## cubic Ti6PtAu (Pm-3)
DFT (r2SCAN) results
Fermi-level density of states g(EF) in the presence of SOC: 0.76 per eV per atom

## rhombohedral Hf2TaMn9 (R-3m)
DFT (r2SCAN) results
Fermi-level density of states g(EF) in the presence of SOC: 0.71 per eV per atom
atomisation energy per atom including spin-orbit effects: 4.03 eV/atom

## triclinic Ir4PdB4 (P-1)
DFT (r2SCAN) results
Fermi-level density of states g(EF) in the presence of SOC: 0.34 per eV per atom

## monoclinic EuOsGeSi (P2_1/m)
DFT (r2SCAN) results
Fermi-level density of states g(EF) in the presence of SOC: 0.90 per eV per atom

## tetragonal Ta2VAu2 (I4/mmm)
DFT (r2SCAN) results
Fermi-level density of states g(EF) in the presence of SOC: 0.73 per eV per atom

## triclinic Bi3O2(PO4)2 (P-1)
DFT (r2SCAN) results
Fermi-level density of states g(EF) in the presence of SOC: 0.26 per eV per atom

## Ta2NbGa (P4/mmm)
DFT (r2SCAN) results
Fermi-level density of states g(EF) in the presence of SOC: 0.44 per eV per atom

## orthorhombic Rh5Sn2Ge (Pbam)
DFT (r2SCAN) results
Fermi-level density of states g(EF) in the presence of SOC: 0.81 per eV per atom

## orthorhombic Zr13Bi3 (Amm2)
DFT (r2SCAN) results
Fermi-level density of states g(EF) in the presence of SOC: 0.99 per eV per atom

## tetragonal YInBi2 (P4/mmm)
r2SCAN+rVV10 results
Fermi-level density of states g(EF) in the presence of SOC: 0.51 per eV per atom

## tetragonal Pd8Au2As (P4/mmm)
DFT (r2SCAN) results
Fermi-level density of states g(EF) in the presence of SOC: 0.67 per eV per atom

## half-Heusler MnCoSb (F-43m)
DFT (r2SCAN) results
Fermi-level density of states g(EF) in the presence of SOC: 0.67 per eV per atom

## PtTe5 (P2/m)
r2SCAN+rVV10 results
Fermi-level density of states g(EF) in the presence of SOC: 0.26 per eV per atom

## monoclinic NiRhBi6 (C2/m)
r2SCAN+rVV10 results
Fermi-level density of states g(EF) in the presence of SOC: 0.43 per eV per atom

## monoclinic Ba2AlSn3 (Cm)
DFT (r2SCAN) results
Fermi-level density of states g(EF) in the presence of SOC: 0.44 per eV per atom

## orthorhombic Au3Ge (Pmm2)
DFT (r2SCAN) results
Fermi-level density of states g(EF) in the presence of SOC: 0.36 per eV per atom